Calculated properties

- N diffusion into the Al/Ru-terminated RuAl(110) surface, 1.3 N atoms per nm², from the lowest-energy adsorption site to the lowest-energy subsurface site at depth ≤ 2.15 Å: BEEF-vdW + harmonic transition-state theory on rescaled rev-vdW-DF2 geometries and vibrations (remark: not checked against measurements) base-10 logarithm of the rate constant in s⁻¹ at 200 °C -4.1, base-10 logarithm of the rate constant in s⁻¹ at 300 °C -1.1, base-10 logarithm of the rate constant in s⁻¹ at 400 °C 1.0
- added fluorine atom in amorphous Ta50Si20N30, avg. over cells, w/o ZPE: PBEsol on rescaled r2SCAN geometries (remark: not checked against measurements; a most stable site has a host atom moved to another place, and a lower one may have been missed; the glass itself settled at a site, which makes this unsure; a learned potential made the glass) energy of solution per solute atom at the most favorable site with respect to gas-phase F2 -3.17 eV
- HF-assisted H2O2 oxidation of the Si-Si bond of the Si model cluster SiF3-SiH3 in aqueous solution, nonconcerted oxidation, 3 additional explicit H₂O, 1 M preformed etchant complex: ωB97M-V/C-PCM//B3LYP-D4 (remark: this method missed its lab check) Gibbs free energy barrier at 25 °C (largest rise from the reactants or any preceding minimum) 76.3 kJ mol⁻¹, log10 of the reaction rate per bond in 1/s from the Eyring equation at 25 °C with the preassociated etchant complex at 1 M -0.6
- dissociation of adsorbed cyclo[C(CH3)CH2CH2CH2CH] into cyclo[C(CH3)CH2CH2CHCH]* and H* on Hf/N-terminated HfN(100): RPBE//rev-vdW-DF2 saddle-point energy with respect to the gaseous reactant 1.08 eV
- IrAl [Pm-3m], Ti migration by the vacancy mechanism, on Al's site, paired with a vacancy of Al: PBEsol on r2SCAN geometries (remark: not checked against measurements) solute–vacancy binding enthalpy at 0 K (positive when the pair is bound) 0.09 eV
- o-Hf0.5Zr0.5O2(100) on a-SiO2, O atom (bonded to 3 Si at 1.69 to 1.78 Å; 4.2 Å from the defect's centre; 6.3 Å into the amorphous SiO2 from the other interface) at an O vacancy (charge +2; 3.0 Å into the amorphous SiO2 from the interface) in a stack: PBEsol ΔSCF on HSE06 geometries (remark: atoms' shifts narrowly missed their lab check; one small model of the interface; the alloy is an ordered stand-in) change in the same atom's O 1s binding energy on introducing the defect 3.16 eV, ΔE_B^initial(O 1s) vs. the same atom without the defect 3.45 eV, O 1s chemical shift due to final-state effects, relative to the same atom in the defect-free system -0.29 eV
- amorphous In-Zn oxide (In:Zn = 5:1), H atom (neighbours In at 1.73 Å (which has 6 O), In at 2.19 Å (5 O); nearest O at 2.33 and 2.50 Å) at an O vacancy with one H 2.8 Å away (charge -1; as H on metal; the missing O was bonded to 3 In; the metals nearest to the vacant site are In at 1.5 Å, In at 1.9 Å, In at 2.3 Å, In at 2.8 Å and In at 3.4 Å): LAK on r2SCAN geometries (remark: such values missed their lab check, which had only other elements; a learned potential made the glass; metals trap two of the electrons, and in HSE06 such forms are almost never as stable as charge +1) ²H quadrupole coupling constant C_Q 0.075 MHz, EFG tensor asymmetry 0.05
- H2SO5-mediated Si–Si oxidation in water at the SiF2-Si edge unit of a Si(100) cluster model (ten-atom Si cage, dangling bonds saturated with hydrogen), nonconcerted oxidation, 3 additional explicit H₂O, 1 M preformed etchant complex: ωB97M-V/C-PCM//B3LYP-D4 (remark: this method missed its lab check; the change with temperature is unreliable) log10 of the reaction rate per bond in 1/s from the Eyring equation at 80 °C with the preassociated etchant complex at 1 M -5.3, log10 of the reaction rate per bond in 1/s from the Eyring equation at 130 °C with the preassociated etchant complex at 1 M -4.4
- dissociation of adsorbed CH3CH(CH3)OH into adsorbed CH3CH(CH3)O and H on Ir(111) with 1.9 preadsorbed Cp ligands per nm², supercell area of 1.61 nm²: harmonic transition-state theory on optB88-vdW//rev-vdW-DF2 (remark: the same calculation in rev-vdW-DF2 missed its lab check on clean surfaces' barriers; the layer has a lower arrangement that the search missed; may be too fast, as any rise to the separated fragments isn't counted) log10 of the forward rate coefficient in s⁻¹ at 200 °C 7.7, log10 of the forward rate coefficient in s⁻¹ at 300 °C 8.5, log10 of the forward rate coefficient in s⁻¹ at 400 °C 9.1
- near-interface Si-O bond in monoclinic HfO2(001) on a-SiO2, 0.6 Å into the amorphous SiO2 from interface 1, total charge 0, reaction: Si-O + HF → Si-F + H-O: HISS + transition-state theory with a kT/h prefactor (remark: one path at one site in one model; the bonds that change differ from those named; an end point may not be fully relaxed; not checked against measurements) log10 of the ZPE-corrected forward rate constant in s⁻¹ at 125 °C -10.4, log10 of the ZPE-corrected forward rate constant in s⁻¹ at 400 °C -0.7, log10(k_reverse [s⁻¹]) at 125 °C, incl. ZPE -0.8, log10(k_reverse [s⁻¹]) at 400 °C, incl. ZPE 5.0
- H-Ge(111) surface with each top Ge atom singly terminated, etch step (*Ge)2Ge(OH)2 + H2O(g) + H2O(g) → (*Ge)Ge(OH)3 + *GeH + H2O(g) (H2O breaking the Ge-Ge back bond, with a second H2O as the proton's relay; once the site has reacted with 1 H2O), cell area 1.25 nm²: transition-state theory on rev-vdW-DF2//r2SCAN+rVV10 (remark: r2SCAN+rVV10 missed its lab check on barriers) decadic logarithm of the barrier-crossing rate constant in s⁻¹ from the adsorbed state at 25 °C -16.3, decadic logarithm of the barrier-crossing rate constant in s⁻¹ from the adsorbed state at 250 °C -4.2, decadic logarithm of the barrier-crossing rate constant in s⁻¹ from the adsorbed state at 600 °C 2.2
- gaseous ZrH2F, name: fluorodihydridozirconium: binary-encounter-Bethe (BEB) theory on G0W0 levels//ωB97X-D3(BJ) (remark: not checked against measurements) electron-impact TICS at 50 eV 6.98 Å², electron-impact TICS at 70 eV 7.26 Å², electron-impact TICS at 100 eV 7.05 Å², electron-impact TICS at 200 eV 5.65 Å², electron-impact TICS at 500 eV 3.39 Å², electron-impact TICS at 1000 eV 2.08 Å²
- wurtzite AlN, pair made of Mg at the Al position and Zr at the Al position (MgAl–ZrAl), charge -1, spin 1/2, about Cs symmetry, nucleus: Zr with 5 N at 1.99 to 2.73 Å, part of the defect and with the most spin: r2SCAN on HSE06 geometries (remark: hardly checked against measurements for such a metal; much of the isotropic part may be the PAW potential's error; the isotropic part is numerically unsure by about 3 MHz; the orbital term is left out, and may be large; the isotropic part lacks core polarization; in a test radical the isotropic part was over 25% off the all-electron value) ⁹¹Zr Fermi contact term A_iso 79.5 MHz
- reaction Ni(iPr-dad)2* → Ni(CH3CH(CH3)NCHCHNC(CH3)CH3)(iPr-dad)* + H* on Al/Ni-terminated NiAl(110) precovered with 4.9 C2H5 per nm², 1.64 nm² cell, iPr-dad: 1,4-diisopropyl-1,4-diazabutadiene: harmonic transition-state theory on RPBE//rev-vdW-DF2 (remark: the barrier may be too high, as the path starts above the reactants' lowest state; may be too fast, as any rise to the separated fragments isn't counted) base-10 logarithm of the reaction probability per incident gas molecule at 300 °C, if not blocked by the layer -35.4
- amorphous-state HfF4, reaction Hf* + 4 F* + 4 Si(CH3)3(OCH3)(g) → Hf vacancy + Hf(OCH3)4(g) + 4 SiF(CH3)3(g) at a top Hf atom (originally bonded to 6 F), 1.39 nm² supercell: RPBE//r2SCAN+rVV10 (remark: r2SCAN+rVV10 missed its lab check on which materials etch; one site of one small amorphous model) ΔE_overall per atom removed 0.35 eV
- ZrB2 [P6/mmm], AlB2-type structure, in tension along [10-10], other stresses relaxed: r²SCAN transverse strain perpendicular to the loading direction and to [-12-10] at 12.5% tensile strain -3.6 %
- bond cleavage in Si3H8* giving SiH3SiH2SiH2* + H* on Si-terminated C54-TiSi2(111) after preadsorption of 5.9 I atoms nm⁻², supercell area of 1.36 nm²: optB88-vdW//rev-vdW-DF2 (remark: the same calculation in rev-vdW-DF2 missed its lab check on clean surfaces' barriers; the layer has a lower arrangement that the search missed; the layer rearranges into a higher form than its reference, and a lower one may exist; any barrier to entering the layer is left out) saddle-point energy with respect to the gaseous reactant 0.10 eV
- hydroxylated α-cristobalite SiO2(101) (single silanols, 4.9 OH/nm²), reaction O-AlMeCl* + H2O2 → O-AlCl(OOH)* + CH4 (co-reactant's ligand exchange; following O-H* + AlMe2Cl → O-AlMeCl* + CH4; the grafted Al is bonded to one O and one OH of the surface), cell area 1.63 nm²: transition-state theory on HSE06-D3(BJ)//r2SCAN+rVV10 (remark: r2SCAN+rVV10 missed its lab check on barriers) decadic logarithm of the unimolecular rate constant (s⁻¹) for reaction of the adsorbed complex at 300 °C 3.4, decadic logarithm of the unimolecular rate constant (s⁻¹) for reaction of the adsorbed complex at 400 °C 4.7
- amorphous InGaZnO4 with 6.9 OH groups/nm², Hf atom (in C6H16HfN2; bonded to 2 N, and to 3 O of the surface) of the adsorbed product of the step O-H* + O-Hf(NEtMe)3* → (O)2Hf(NEtMe)2* + HNEtMe (earlier: Hf(NEtMe)4 binds at O-H and loses NEtMe as HNEtMe), adsorption density 0.86 nm⁻²: r2SCAN ΔSCF on r2SCAN+rVV10 geometries (remark: not checked against measurements; one small patch, and a learned potential made the glass; the surface is metastable, as it has a lower form; the product may have lower forms; less sure for a transition metal in a compound) Hf 4f7/2 core-level shift (CLS) referenced to Hf coordinated by 4 N in the free Hf(NEtMe)4 molecule 0.54 eV, initial-state effect on the Hf 4f7/2 BE shift, referenced to Hf with 4 N neighbours in gas-phase tetrakis(ethylmethylamido)hafnium 1.21 eV, final-state term of the Hf 4f7/2 CLS (total minus initial-state part) relative to Hf bonded to 4 N in gaseous TEMAH -0.67 eV
- amorphous phase of In-Ga-Zn-O with 1:1:2 cation stoichiometry, O atom (bonded to 1 In, 1 Ga and 2 Zn; 3.22 Å from the defect) at an O vacancy holding two H (charge +2; as one H on metal and a hydroxyl; the missing O was bonded to 2 In and 2 Zn; nearest metals Zn at 1.9 Å, In at 2.2 Å, In at 2.5 Å, Zn at 2.6 Å and Ga at 3.3 Å): LAK on r2SCAN geometries (remark: such values missed their lab check; a learned potential made the glass) C_Q (e²qQ/h) of ¹⁷O 1.64 MHz
- amorphous ternary oxide containing indium and gallium in a mole ratio of 1 to 2, In atom (neighbours O at 2.07, 2.09, 2.15, 2.20 and 2.23 Å; nearest metal Ga at 3.18 Å), quenched, defect-free, sample ID 4: LAK ΔSCF on r2SCAN geometries (remark: not checked against measurements; a learned potential made the glass) In 3d binding energy relative to the average for indium in the defect-free film 0.02 eV
- orthorhombic PdSi [Pnma, no. 62], unsupported Ø 0.86 nm nanowire with [001] axial orientation, made, 24-atom Pd12Si12 repeat unit, axial transport at 300 K: RPBE on rescaled r2SCAN geometries (remark: not checked against measurements; partly reconstructed from the ideal cut) ballistic-limit conductance (chemical potential shift Δμ = -0.2 eV) 2.29 G₀, ballistic-limit conductance (chemical potential shift Δμ = -0.1 eV) 3.06 G₀, ballistic-limit conductance (chemical potential shift Δμ = +0.1 eV) 1.99 G₀, ballistic-limit conductance (chemical potential shift Δμ = +0.2 eV) 1.65 G₀
- SiH3CH3* → CH3* + SiH3* on the (100) face of CoSi, Co/Si-terminated, with 4.3 PF3 nm⁻² preadsorbed, supercell area of 1.17 nm²: harmonic transition-state theory on rev-vdW-DF2 (remark: this method missed its lab check on clean surfaces' barriers) log10 of the forward rate coefficient in s⁻¹ at 200 °C -2.2, log10 of the forward rate coefficient in s⁻¹ at 300 °C 0.3, log10 of the forward rate coefficient in s⁻¹ at 400 °C 2.1, log10(k_rev/s⁻¹) at 300 °C, per site at unit coverages 1.6, base-10 logarithm of the reaction probability per incident gas molecule at 300 °C, if not blocked by the layer -7.0
- W adsorbed on free-standing single-layer 2H-WSe2 with 2% biaxial compressive strain: r2SCAN+rVV10 (remark: the same atoms are lower as another defect; not checked against measurements) formation energy for charge state q = 0, with μ_W from body-centered cubic W 7.25 eV, ΔE_f, neutral charge state, W-rich conditions 7.25 eV, ΔE_f, neutral charge state, Se-rich conditions 8.83 eV